When CdPbSe2 (space group P-4m2) is calculated with PBEsol (remark: doubtful), the average high-frequency dielectric constant is 8.316 and the n∞ (orientational average) is 2.884.